Within PBEsol, GaBN2 (space group P3m1) is found to have an average volume per atom of 8.6 Å³ per atom.